compound	symmetry	method	zero-point shift of the gap [meV]	shift of the gap at 300 K from the static crystal's [meV]	change of the gap with temperature near 300 K [meV/K]
thallium magnesium fluoride (TlMgF$_{3}$)	No. 221	PBEsol's harmonic phonons, and in part a learned potential's expansion of a structure that it relaxed and DFT didn't	-474	-682	-1.185
KTlBr2	P4/mmm	PBEsol's harmonic phonons, and in part a learned potential's expansion of a structure that it relaxed and DFT didn't	-106	-231	-0.550